Calculated properties

## rutile stannic oxide in P42/mnm, S replacing O (S_O), charge +1, spin 1/2, about C2v symmetry, nucleus: Sn with 5 O at 1.91 to 2.08 Å and 1 S at 2.36 Å, 2.36 Å from the atom with the most spin
HSE06 results
remark: this charge is never the stable one; the isotropic part lacks core polarization
smallest-magnitude principal value of the ¹¹⁹Sn hyperfine tensor: 105 MHz
intermediate-magnitude principal value of the ¹¹⁹Sn hyperfine tensor: 108 MHz
largest-magnitude principal value of the ¹¹⁹Sn hyperfine tensor: 118 MHz